* low-density amorphous structure of InGaZnO4 at 4.75 grams per cubic centimetre, O atom (bonded to 2 In and 1 Ga at 1.84 to 2.41 Å), defect-free, quenched sample 2: r²SCAN (remark: such values missed their lab check; a learned potential made the glass) quadrupole coupling C_Q of ¹⁷O -4.71 MHz, field-gradient asymmetry η 0.88